First-principles data

extra F atom at an interstitial site near the amorphous SiO<sub>2</sub>/amorphous InGaZnO<sub>4</sub> interface (1.7 Å into amorphous InGaZnO<sub>4</sub> from interface 2, bonded to 1 Ga + 1 Zn at charge +1 and to 1 In + 1 Zn at charge -1) was studied in TASK (remark: one site in one model; one charge is only metastable; the glass itself may hold the carrier; includes a wider rearrangement of the stack; involves a charge at which the stack's own anions bond to each other; the defect moves or rebonds away from this site; its depth differs with its charge; the same calculation in HSE06 missed its lab check), where its trap energy E<sub>T</sub> − E<sub>V</sub> for the +1/-1 transition, with respect to the a-InGaZnO<sub>4</sub> valence band equals -0.24 eV.